DFT results

## bare W(100), one impact of a neutral 8 eV He atom, incident along the normal, on a line that passes 0.35 Å from W 1.5 Å below the top and 1.87 Å from W 3.1 Å below the top, slab at 0 K, depths below the host's highest atom, negative above it
r2SCAN molecular dynamics results
remark: one trajectory, not a mean
depth of the projectile (at 22.7 fs): 0.21 Å
depth of the projectile (at 28.2 fs): -0.28 Å
depth of the projectile (at 32.8 fs): -0.89 Å
depth of the projectile (at 36.6 fs): -1.49 Å
depth of the projectile (at 43.8 fs): -2.70 Å
depth of the projectile (at 47.3 fs): -3.31 Å

## gas-phase ligand-exchange reaction PtCl2(CO)2 + SiH(CH3)3 → PtHCl(CO)2 + SiCl(CH3)3
transition-state theory with Eckart tunneling on PBE0-D3(BJ)//ωB97X-D3(BJ) results
remark: not checked against measurements; a far lower saddle may exist
log10 of the rate constant in cm³ molecule⁻¹ s⁻¹ (100 °C, high-pressure limit): -26.7
log10 of the rate constant in cm³ molecule⁻¹ s⁻¹ (200 °C, high-pressure limit): -24.2
log10 of the rate constant in cm³ molecule⁻¹ s⁻¹ (300 °C, high-pressure limit): -22.5
log10 of the rate constant in cm³ molecule⁻¹ s⁻¹ (400 °C, high-pressure limit): -21.3

## amorphous indium zinc oxide with an atomic In:Zn ratio of 1:1, O atom (bonded to 3 In and 1 Zn at 1.90 to 2.32 Å), defect-free, melt-quenched sample 2
r2SCAN with semicore states results
remark: such values missed their lab check; a learned potential made the glass
quadrupole coupling C_Q of ¹⁷O: 1.45 MHz

## alpha-quartz silicon(IV) oxide, O self-interstitial (O_{i}), total spin moment of 1 μB in the -1 charge state and 0 μB in the -2 charge state, with a metastable structure in the -2 charge state
HISS results
remark: such barriers missed their lab check, and real ones can be far lower
classical capture barrier from the configuration-coordinate curves (electron capture at charge -1): 0.22 eV
Marcus capture barrier (electron capture at charge -1): 0.25 eV
Marcus capture barrier (hole capture at charge -2): 1.21 eV

## decomposition COH* → CO* + H* over Si-terminated IrSi(011), indexed with b < a < c
RPBE//rev-vdW-DF2 results
remark: not checked against measurements
reaction energy (each species adsorbed separately): -0.98 eV

## pristine cobalt (0001) substrate, F atom (bonded to 3 Co of the surface; one of 2 alike) of reacted SF6 (split into F4S (on Co) and 2 × F (on Co)), adsorbate coverage of 1.19 per nm²
r2SCAN+rVV10 results
remark: other products may be lower
shortest bond length F-Co (to the surface): 2.05 Å
longest bond length F-Co (to the surface): 2.06 Å
height above the adsorbate-free surface's top heavy atom: 1.5 Å

## SiC (carborundum) (P6_3mc, No. 186), S_C at the Si-core 30° Shockley partial in the basal plane, 4H polytype, Burgers vector 1/3⟨1-100⟩, line along ⟨11-20⟩, glide plane (0001), core structure: glide set, with its core atoms paired along the line, one defect per 12.3 Å of line
DFT (r2SCAN) results
distance from S to its nearest atom (at the core, charge +2): 2.15 Å
Löwdin charge of S (at the core, charge +2): -0.05 e
distance of its best site from the core's centre (charge +2): 2.8 Å
excess Voronoi volume of its best site in the clean core (charge +2): 7.5 %

## a Si dangling bond (backed by two O and one Si) near the interface of SiO2 on Si0.75Ge0.25(110) strained to Si, 1.4 Å into the amorphous SiO2 from interface 1, total charge 0, reaction: Si-H + H2O → Si-OH + H2
RPBE results
remark: one path at one site in one model; not checked against measurements
energy of the initial state relative to the neutral passivated site alone and H2O in the gas: 0.20 eV
energy of the transition state relative to the neutral passivated site alone and H2O in the gas: 1.86 eV

## GaSb (gallium(III) antimonide), Si interstitial (Si_{i})
DD-RSH-CAM results
remark: an unsure finite-size correction; a lower state may be missing; spin-orbit coupling matters here, and is left out; this method missed its lab check
transition level above valence band (+2/0): 0.60 eV
transition level below conduction band (+2/0): 0.42 eV

## o-hafnium dioxide (Pca2_1, No. 29), complex formed by the H interstitial and the H interstitial (H_{i}–H_{i}), charge +1, spin 1/2, about C1 symmetry, nucleus: H with 1 O at 1.04 Å and 2 Hf at 2.30 to 2.50 Å, part of the defect and with the most spin
r2SCAN on HSE06 geometries results
remark: this charge is never the stable one; the electron may be partly the host's own
isotropic ¹H hyperfine coupling a: 61.7 MHz
axial ¹H hyperfine coupling b (A∥ = a + 2b): 22.0 MHz
net spin on the atom (in its Voronoi cell): 0.267 electrons

## Mo (Im-3m), Ti migration by the vacancy mechanism, on Mo's site, paired with a vacancy of Mo
DFT (r2SCAN) results
Bader charge of Ti (at the transition state): 1.21 e
magnetic moment of Ti (at the transition state): 0.0 μB
relaxation volume (at the transition state): -5.7 Å³
shortest Ti-Mo distance (at the transition state): 2.71 Å

## (Zn, Hf)-codoped w-AlN with Zn on 8.33% and Hf on 8.33% of cation sites, single-domain (0001) epitaxial film, +3% biaxial strain, alloy modeled by one Al40Zn4Hf4N48 SQS
DFT (LDA) results
remark: not checked against measurements
piezoelectric constant e33: 2.80 C/m²
piezoelectric constant e31: -0.57 C/m²
piezoelectric constant e15: -0.16 C/m²
piezoelectric constant e31,f of a clamped film: -2.08 C/m²

## a-HfO2/ML-WSe2, Se atom (bonded to 3 W at 2.50 to 2.55 Å; 3.1 Å from the defect's centre; 1.7 Å into the monolayer WSe2 from the interface) at a Se vacancy (charge -1; spin moment 1 μB; 1.6 Å into the monolayer WSe2 from the interface) in a stack
HSE06 ΔSCF on HSE06+D3(BJ) geometries results
remark: atoms' shifts narrowly missed their lab check; one small model of the interface; the mean of any spin-split line
core-level Se 3d binding-energy shift (relative to the mean line inside the monolayer WSe2 without the defect): -0.33 eV

## ZnInGaO4 (IGZO) (R3m, No. 160), P replacing In (P_{In}), modeled as ordered, q = +2 defects at 1E20/cm³, no phonon scattering by electrons or holes
r2SCAN + T-matrix and Boltzmann transport results
remark: this method missed its lab check on dopants that give free carriers; the defect's scattering is probably a little low; the real, disordered material conducts heat much less well
lattice thermal conductivity at 300 K (perpendicular to c): 21.7 W/(m K)
lattice thermal conductivity at 300 K (along c): 16.9 W/(m K)

## reaction AlCpI2* → AlI2* + (Cp)* on Al/Co-terminated CoAl(110)
optB88-vdW//rev-vdW-DF2 results
remark: this method puts whole depositions too far uphill; a bond is so stretched that an adsorbate may be little more than its pieces; close to its periodic image, so may depend on the cell's size
reaction energy (each species adsorbed separately): 0.35 eV

## a-In–Ga–Zn–O with cation ratio In:Ga:Zn = 2:1:2, O atom (bonded to 3 In and 1 Zn; 3.80 Å from the defect) at interstitial H (charge -1; as a hydroxyl; nearest metals Ga at 2.3 Å, In at 2.4 Å, In at 2.6 Å, Zn at 2.7 Å and In at 2.9 Å)
DFT (r2SCAN) results
remark: not checked against measurements; a learned potential made the glass; metals trap two of the electrons, and in HSE06 such forms are almost never as stable as charge +1; without the cell's charged background, about 0.2 eV higher per unit of positive charge; with the core hole its sign may differ
initial-state O 1s binding-energy shift (relative to its element's mean in the defect-free film): -0.07 eV
initial-state O 1s binding-energy shift (relative to the same atom without the defect): -0.12 eV

## a-In–Ga–Zn–O with cation ratio In:Ga:Zn = 10:1:1, O atom (bonded to 3 In and 1 Zn; 3.36 Å from the defect) at interstitial H (charge -1; as a hydroxyl; nearest metals In at 2.6 Å, Ga at 2.7 Å, In at 2.7 Å, In at 3.1 Å and Zn at 3.2 Å)
HSE06 on r2SCAN geometries results
remark: such values missed their lab check; a learned potential made the glass; metals trap two of the electrons, and in HSE06 such forms are almost never as stable as charge +1; includes a lasting rearrangement of the glass
quadrupole coupling C_Q of ¹⁷O: 2.84 MHz

## amorphous In-Ga-Zn oxide (In:Ga:Zn = 4:1:1), O atom (bonded to 2 In and 1 Zn; to 3 In and 1 Zn without the defect; 2.65 Å from the defect) at an O vacancy (charge +2; the missing O was bonded to 3 In and 1 Zn; nearest metals In at 2.4 Å, In at 2.6 Å, Zn at 2.6 Å, In at 2.7 Å and In at 3.3 Å)
DFT (r2SCAN) results
remark: not checked against measurements; a learned potential made the glass; without the cell's charged background, about 0.2 eV higher per unit of positive charge; with the core hole its sign may differ
initial-state O 1s binding-energy shift (relative to its element's mean in the defect-free film): 0.01 eV
initial-state O 1s binding-energy shift (relative to the same atom without the defect): -0.42 eV

## MoO2(ads) on Mo3Si(110) with Si termination
optB88-vdW//rev-vdW-DF2 results
remark: the same calculation in rev-vdW-DF2 missed its lab check on binding energies
harmonic free energy of adsorption at 10 Pa (200 °C): -4.28 eV
harmonic free energy of adsorption at 10 Pa (300 °C): -3.99 eV
harmonic free energy of adsorption at 10 Pa (400 °C): -3.70 eV

## substitutional I on one Si site 6.1 Å below the Si-terminated CoSi2(111) surface
BEEF-vdW on rescaled rev-vdW-DF2 geometries results
remark: the same calculation in rev-vdW-DF2 missed its lab check on pure metals; the thin clean slab is slightly more stable with its upper planes slid
substitution energy (I taken from gaseous HI minus ½ H2, Si returned to solid Si): 3.62 eV

## vacuum-separated Hf0.5Zr0.5O2 (100) slab containing 8 cation planes and constructed from the non-centrosymmetric orthorhombic structure (space group Pca2_1), c-axis polarization, alternating hafnium and zirconium planes, H2O uptake of 2 per 26 Å² per side
HSE06 on r2SCAN+rVV10 geometries results
remark: the same calculation in r2SCAN+rVV10 missed its lab check
surface energy (mean of both faces, relative to the crystal and free H2O at 0 K): 0.00 J/m²
energy change from the bare film (per H2O taken up, negative if favorable): -1.156 eV

## single Mo atom on freestanding graphene containing a C monovacancy at 2% biaxial tension, at the energy maximum along the penetration reaction coordinate
r2SCAN+rVV10 results
distance from the sheet's mid-plane: 0.00 Å
Bader charge of Mo: 1.39 e
Hirshfeld moment of Mo: 1.34 μB
net spin moment: 2 μB
shortest Mo-C distance: 1.83 Å
deformation energy of the sheet: 2.19 eV

## Si2N2O on Si(001), Si dangling bond (backed by three Si, a centre of the Pb family) near the interface, 0.8 Å into the Si from interface 1, total charge -1, reaction: Si-H + H in a bond of the channel → bare Si + H2
HSE06 + transition-state theory with a kT/h prefactor results
remark: one path at one site in one model; the bonds that change differ from those named; this method missed its lab check
log10 of the zero-point-corrected forward rate per second (at 125 °C): 0.4
log10 of the zero-point-corrected forward rate per second (at 400 °C): 5.7
log10 of the zero-point-corrected reverse rate per second (at 125 °C): 10.1
log10 of the zero-point-corrected reverse rate per second (at 400 °C): 11.5

## inward diffusion of O at the Ta(110) surface, 1.6 O atoms/nm², from its most stable site on the surface to that up to 2.15 Å deep
r2SCAN+rVV10 on rescaled rev-vdW-DF2 geometries results
overall barrier (without zero-point energy): 2.03 eV